r2SCAN+SOC run on tetragonal Au2ZnGa3 (space group P4_2/mcm) finished: N(E) within ~0.4 eV of E_F = 0.339 states/eV per atom
GGA-PBEsol run on tetragonal Mn2Cu9Sb (space group P4/mmm), on the lattice of Mn2Ni9Sb finished: N(E) within ~0.4 eV of E_F = 0.552 states/eV per atom, DOS spin polarization near E_F = -45.73 %, largest on-site spin moment = 3.330 μB
GGA-PBEsol run on monoclinic Mg2V3O8 (space group C2/m) finished: N(E) within ~0.4 eV of E_F = 0.379 states/eV per atom, DOS spin polarization near E_F = 48.04 %, largest on-site spin moment = 0.800 μB
r2SCAN+rVV10 run on monoclinic Nb2CoAl4 (space group Cm), spins alternating (001) planes finished: N(E) within ~0.4 eV of E_F = 0.413 states/eV per atom, largest on-site spin moment = 1.499 μB
r2SCAN meta-GGA run on trigonal TaWMo2S8 (space group P3m1) finished: N(E) within ~0.4 eV of E_F = 0.177 states/eV per atom
GGA-PBEsol run on monoclinic In5BP6 (space group C2/m), at 5 GPa finished: N(E) within ~0.4 eV of E_F = 0.336 states/eV per atom
v2-sregTM run on TiW2CrN4 (space group P3m1), P3m1 order with 4% unlike pairs finished: N(E) within ~0.4 eV of E_F = 0.546 states/eV per atom, DOS spin polarization near E_F = 19.69 %, largest on-site spin moment = 1.916 μB
r2SCAN meta-GGA run on MoW3Co8 (space group P-4m2) finished: N(E) within ~0.4 eV of E_F = 1.037 states/eV per atom, DOS spin polarization near E_F = -30.14 %, largest on-site spin moment = 1.909 μB
r2SCAN+rVV10 run on monoclinic Ti4Te5S3 (space group Cm) finished: N(E) within ~0.4 eV of E_F = 0.381 states/eV per atom
r2SCAN meta-GGA run on rhombohedral Ni3PO7 (space group R3m) (remark: not the ground state; doubtful) finished: N(E) within ~0.4 eV of E_F = 0.550 states/eV per atom
WC run on Sc8C2N2Se3S (space group C2/m), -3% biaxial strain in the (001) plane finished: N(E) within ~0.4 eV of E_F = 0.265 states/eV per atom
DFT-LDA run on monoclinic Ru6Al4SiGe (space group C2/m) finished: N(E) within ~0.4 eV of E_F = 0.571 states/eV per atom